Simulation summary

amorphous Si3N4 with 4.3 F and 4.3 NH per nm², C atom (in C2H3O2; bonded to 3 H and C) of reacted acetic acid (split into C2H3O2 (on Si) and H (on N)), coverage 0.86 per nm²
functional: PBEsol ΔSCF on r²SCAN+rVV10 geometries
remark: not checked against measurements; one small patch, and a learned potential made the glass; the surface is metastable, as it has a lower form; other products may be lower
C 1s BE shift (reference: C attached to C and 3 H in AcOH vapor): -0.93 eV

wurtzite GaN, Fe–P complex (FeGa–PN), charge +1, spin 2, about C3v symmetry, nucleus: Ga with 4 N at 1.92 to 1.98 Å, 2.91 Å from the atom with the most spin, mean of 3 alike
functional: r²SCAN on HSE06 geometries
remark: may be spin-contaminated; the isotropic part lacks core polarization; in a test radical the isotropic part was over 25% off the all-electron value
A_iso(⁶⁹Ga): 6.62 MHz
Ga-69 dipolar hyperfine constant A_dip (A∥ = A_iso + 2A_dip): 0.86 MHz

amorphous indium gallium oxide with an atomic In:Ga ratio of 1:5, O atom (neighbours Ga at 1.86 Å (which has 4 O), Ga at 1.87 Å (4 O), Ga at 1.94 Å (5 O)), quenched sample no. 3, free of defects, convolved with a 1 eV broadening function, energies calibrated on the observed peak of ZnO
functional: LAK with a full core hole on r²SCAN geometries
remark: such values missed their lab check; a learned potential made the glass
oxygen K-edge photoabsorption onset (defined by σ reaching 0.25 Mb): 532.74 eV
spectral centroid E_c of the oxygen K-edge absorption in the range 528 to 548 eV: 538.71 eV
O K-edge NEXAFS peak position (1st of 4): 534.5 eV
energy of the 2nd of 4 peaks in the O K-edge XANES: 536.2 eV
energy of the 3rd of 4 peaks in the O K-edge XAS spectrum: 538.2 eV
oxygen K-edge absorption peak energy (4th of 4 peaks): 544.0 eV

amorphous SiO2 terminated with 2.1 OSiMe3 and 2.1 OH per nm², O atom (in O3; bonded to O, and to C of the surface) of reacted O3 (turned into CH3O3 (with CH3 from the slab, on Si)), surface coverage 0.69 nm⁻²
functional: PBEsol ΔSCF on r²SCAN+rVV10 geometries
remark: its lab check passed, but had no case like this; one small patch, and a learned potential made the glass; the surface is metastable, as it has a lower form; other products may be lower
O 1s core ionization energy (relative to the vacuum level of the surface with no adsorbate, calibrated using one experimental peak): 538.81 eV
O 1s core-level shift with respect to the substrate line: 1.26 eV

Mo2C (space group Pbcn), Sc on Mo's site
functional: RPBE on r²SCAN geometries
remark: not checked against measurements
defect formation energy of dissolved Sc, chemical potentials fixed by bulk Sc and bulk Mo: -0.80 eV

dimerized Si0.5Ge0.5(100) (2×1) precovered with one H per dimer atom and loaded with an additional 4.9 HF per nm², recoil ejection of GeH2SiF3 from the surface, one run with GeH2SiF3 recoiling as a unit at an initial 4.507 eV along the outward normal, bound to the surface by 1 Ge–Si bond, its Ge starting 1.66 Å below the uppermost atom, 1.22 nm² supercell at 0 K
functional: r²SCAN molecular dynamics
remark: may be off, as the trajectory didn't conserve energy well
force pulling the GeH2SiF3 fragment back toward the surface at 22.3 fs: 1.69 eV/Å
force pulling the GeH2SiF3 fragment back toward the surface at 47.8 fs: 1.81 eV/Å
force pulling the GeH2SiF3 fragment back toward the surface at 76.3 fs: 1.80 eV/Å
force pulling the GeH2SiF3 fragment back toward the surface at 110.8 fs: 1.60 eV/Å
force pulling the GeH2SiF3 fragment back toward the surface at 161.8 fs: 1.38 eV/Å
force pulling the GeH2SiF3 fragment back toward the surface at 404.8 fs: 0.11 eV/Å

4H-SiC (space group P63mc), Si on C's site next to interstitial H, on the hexagonal site of C, net spin 0 μB at charge +1 and 1 μB at charge 0, in a metastable form at charge +1
functional: HSE06 + one-dimensional multiphonon theory
remark: one charge is never the lowest (negative U); one vibration describes it poorly; from an extrapolated curve; near or past the s-wave limit, so it only shows fast capture; such values missed their lab check badly, and real capture can be far faster
electron-capture cross section of the +1 charge state at 300 K, direct multiphonon process: 3.4e-13 cm²
electron-capture cross section of the +1 charge state at 150 K, direct multiphonon process: 6.8e-13 cm²
electron-capture cross section of the +1 charge state at 450 K, direct multiphonon process: 2.3e-13 cm²
nonradiative electron capture coefficient at 300 K, direct multiphonon emission, for a center initially in charge state +1: 6.8e-06 cm³/s
E_a of the electron capture cross section around 300 K, defect initially in charge state +1: -0.02 eV

splitting of SiI2(CH3)2* into co-products SiI2CH3* and CH3* on the (111) face of copper
functional: rev-vdW-DF2
remark: this method missed its lab check; the path may rise further; only an estimate, as no saddle converged; further bonds break past the saddle; the top lies below the separated reactants or products
E_a from the adsorbed reactant: 0.36 eV
apparent activation energy relative to the gas-phase reactant: -0.39 eV

the reaction Mo(C6H6)2* → Mo(C6H6)* + C6H6* on Mo(110) precovered with 9.1 CO per nm², 1.75 nm² cell
functional: r²SCAN+rVV10//rev-vdW-DF2
remark: the same calculation in rev-vdW-DF2 missed its lab check on clean surfaces' barriers; the barrier may be too high, as the path starts above the reactants' lowest state; the path may rise further; any barrier to entering the layer is left out; only an estimate, as no saddle converged
apparent activation energy relative to the gas-phase reactant: -1.68 eV

a single Ta adatom on Zr(0001)
functional: DFT (PBEsol)
remark: the same calculation in r2SCAN+rVV10 missed its lab check on metal adatoms
atomic adsorption energy with respect to the isolated atom (negative means binding): -6.436 eV

monoclinic ZrO2, Ag replacing Zr (AgZr), net magnetization 1 μB (q = -2), 0 μB (q = -3)
functional: DD-r²SCAN
remark: such values missed their lab check
vertical emission energy for radiative electron capture at charge state -2: 1.56 eV
vertical photoionisation energy for electron release from charge state -3: 3.97 eV

clean Cu2O(111), C atom (in C4H10AlO; bonded to 3 H and Al) of reacted AlMe2(OiPr) (split into C4H10AlO (on Cu and O) and CH3 (on O)), surface coverage 0.81 nm⁻²
functional: PBEsol ΔSCF on r²SCAN+rVV10 geometries
remark: its lab check passed, but had no case like this; another termination may be more stable; the surface is metastable, as it has a lower form; includes a rearrangement of the slab; other products may be lower
C 1s core ionization energy (relative to the vacuum level of the surface with no adsorbate, calibrated using one experimental peak): 288.58 eV

B_Ru substitutional defect in amorphous Ru37Ta37N26, mean value over the sites sampled
functional: RPBE on r²SCAN geometries
remark: not checked against measurements; a learned potential made the glass; only 2 sites gave a value
E_f of the substitutional defect relative to bulk B and bulk Ru: 0.57 eV

Hf(HF)NF3* fragmentation step giving HfNF3* + HF* on a HfN(100) slab with an Hf/N mixed termination
functional: harmonic transition-state theory on optB88-vdW//rev-vdW-DF2
remark: the same calculation in rev-vdW-DF2 missed its lab check on barriers; freeing the products takes more than this barrier; a reactant or product has no intact minimum
200 °C forward rate constant, log10(k/s⁻¹): 7.9
300 °C forward rate constant, log10(k/s⁻¹): 8.8
400 °C forward rate constant, log10(k/s⁻¹): 9.4

monoclinic HfO2 (space group #14), S–W complex (SO–WHf), defect charge -1, S = 3/2, O position (3 × Hf, d_avg = 2.08 Å), ~C1 point symmetry
functional: r²SCAN on HSE06 geometries
total spin population on the Hf atoms: 0.17 electrons
total spin population on the O atoms: 0.61 electrons
total spin population on the S atoms: 0.08 electrons
total spin population on the W atoms: 2.13 electrons

aqueous Si(NH2)3-N(CH3)SiH3 + HF + H3O⁺ reaction (Si–N cleavage, SiCN cluster model), reactants plus 3 explicit H2O, preformed etchant complex conc. 1 M, associative mechanism
functional: ωB97M-V/C-PCM//B3LYP-D4
remark: this method missed its lab check
TS4 Gibbs free energy w.r.t. reactants at infinite separation (Si–F bond making, 25 °C): -77.7 kJ mol⁻¹
G_rel of the 4th intermediate (adduct, 25 °C, separated reactants as reference): -159.7 kJ mol⁻¹
ΔG of the fifth intermediate (adduct) vs. separated reactants at 25 °C: -118.3 kJ mol⁻¹
relative Gibbs energy of transition state 6 (separated reactants = 0), H transfer, 25 °C: -121.0 kJ mol⁻¹
relative Gibbs energy of adduct IM6 at 25 °C (separated reactants = 0): -132.0 kJ mol⁻¹
ΔG_TS7 relative to the separated reactants, Si-N cleavage, 25 °C: -112.7 kJ mol⁻¹

a-InGaZnO (In:Ga:Zn = 10:1:1), In atom (bonded to 6 O; to 5 O without the defect; 3.64 Å from the defect) at an O vacancy with one H 2.7 Å away (charge -1; as H on metal; the missing O was bonded to 3 In; the metals nearest to the vacant site are Ga at 1.6 Å, In at 2.1 Å, In at 2.1 Å, In at 2.2 Å and In at 3.9 Å)
functional: HSE06 on r²SCAN geometries
remark: such values missed their lab check, which had only other elements; a learned potential made the glass; it may ionize in a larger cell; metals trap two of the electrons, and in HSE06 such forms are almost never as stable as charge +1
¹¹⁵In quadrupole coupling C_Q (eQV_zz/h): -161 MHz

ZrC (space group #225), Re replacing Zr (ReZr), chemical potentials bounded by the elemental phases or spontaneous vacancy formation, competing compounds not considered
functional: optB86b-vdW on r²SCAN geometries
remark: not checked against measurements
dissolution energy of Re from bulk Re (Zr-rich): 2.26 eV
dissolution energy of Re from bulk Re (C-rich): 1.07 eV

bcc Mo(001) / Cu-terminated θ-CuAl2(001) junction, lower crystal first, 4:1 ratio of surface cells, max. strain 2.5%, 45° between close-packed directions of adjacent crystals
functional: RPBE
remark: the same calculation in r2SCAN missed its lab check; an idealized interface; the two crystals' first layers interlock; a layer is distorted or partly rebuilt; a lower structure may exist
adhesion work of CuAl2 atop Mo: 4.11 J/m2

reaction Rh(MeCp)(chd)* → Rh(chd)* + (MeCp)* on Rh(100), chd: 1,3-cyclohexadiene
functional: harmonic transition-state theory on rev-vdW-DF2
remark: this method missed its lab check on barriers; the path may rise further; only an estimate, as no saddle converged
log₁₀(k_−1/s⁻¹), reverse step, per site with θ = 1 for each reacting adsorbate, T = 300 °C: -14.6
log10 of the reactive uptake coefficient per gas-surface collision at T = 300 °C: 0.0

Zn/Al(111) (single adatom, B step, triangular microfacet)
functional: transition-state theory on r²SCAN+rVV10
remark: this method missed its lab check on barriers; only a scale, as the barrier is under 3 kT
hop frequency per pathway for crossing the descending step at 25 °C: 6.8e+10 s⁻¹
hop frequency per pathway for crossing the descending step at 100 °C: 1.2e+11 s⁻¹
hop frequency per pathway for crossing the descending step at 250 °C: 2.4e+11 s⁻¹
hop frequency per pathway for crossing the descending step at 400 °C: 3.4e+11 s⁻¹

amorphous In-Zn oxide (In:Zn = 1:3), Zn atom (bonded to 4 O and 1 H; to 4 O without the defect; 1.74 Å from the defect) at an O vacancy with one H 2.2 Å away (charge -1; as H on metal; the missing O was bonded to 1 In and 3 Zn; the metals nearest to the vacant site are Zn at 1.6 Å, In at 1.9 Å, Zn at 2.1 Å, Zn at 2.2 Å and Zn at 3.2 Å)
functional: DFT (r2SCAN)
remark: not checked against measurements; a learned potential made the glass; the structure isn't a minimum in HSE06; it may ionize in a larger cell; metals trap two of the electrons, and in HSE06 such forms are almost never as stable as charge +1; without the cell's charged background, about 0.2 eV higher per unit of positive charge; with the core hole its sign may differ
ΔE_B(Zn 1s, initial state) with respect to the pristine-film Zn average: 0.29 eV
defect-induced initial-state shift in the Zn 1s binding energy of the same atom: -0.30 eV

a-InGaZnO (In:Ga:Zn = 5:1:3), In atom (with a share of the trapped electrons; neighbours O at 2.09, 2.09, 2.29 and 2.30 Å; nearest metal In at 2.84 Å; 2.01 Å from the defect) at an O vacancy holding one H (charge -1; as H on metal; the missing O was bonded to 2 In and 2 Zn; nearest metals In at 1.6 Å, In at 2.0 Å, Zn at 2.1 Å, Zn at 3.2 Å and Zn at 3.5 Å)
functional: DFT (r2SCAN)
remark: not checked against measurements; a learned potential made the glass; metals trap two of the electrons, and in HSE06 such forms are almost never as stable as charge +1; without the cell's charged background, about 0.2 eV higher per unit of positive charge; with the core hole its sign may differ
ΔE_B(In 1s, initial state) with respect to the pristine-film In average: 0.01 eV
defect-induced initial-state shift in the In 1s binding energy of the same atom: 0.34 eV

hydroxylated α-Al2O3(0001) slab carrying 15.3 bridging OH groups per square nanometer of surface, C atom (in a molecule with no bond to the surface; bonded to 2 H and 2 C; one of 2 alike) of intact adsorbed trimethyl(pyrrolidino)silane, surface coverage 0.73 nm⁻²
functional: r²SCAN+rVV10
bond distance R(C–H): 1.09 angstrom
min. C-C bond distance: 1.52 angstrom
largest bonded C–C distance: 1.53 angstrom
height above the topmost non-hydrogen atom of the adsorbate-free surface: 3.1 angstrom